In-Zn-O in the amorphous phase (In:Zn at. ratio 1:1), O atom (bonded to 1 In and 3 Zn; 3.26 Å from the defect) at interstitial H (charge +1; as a hydroxyl; nearest metals Zn at 2.4 Å, In at 2.5 Å, Zn at 2.6 Å, In at 2.7 Å and Zn at 2.7 Å) by LAK on r²SCAN geometries (remark: such values missed their lab check; a learned potential made the glass; includes a lasting rearrangement of the glass) -> oxygen-17 quadrupolar coupling C_Q 1.84 MHz
a-InGaZnO (In:Ga:Zn = 1:1:4), O atom (bonded to 4 Zn; 2.99 Å from the defect) at an O vacancy holding one H (charge -1; as H on metal; the missing O was bonded to 4 Zn; nearest metals Zn at 1.5 Å, Zn at 1.7 Å, In at 2.1 Å, Zn at 2.7 Å and Zn at 3.3 Å) by LAK on r²SCAN geometries (remark: such values missed their lab check; a learned potential made the glass; it may ionize in a larger cell; metals trap two of the electrons, and in HSE06 such forms are almost never as stable as charge +1) -> oxygen-17 quadrupolar coupling C_Q -2.14 MHz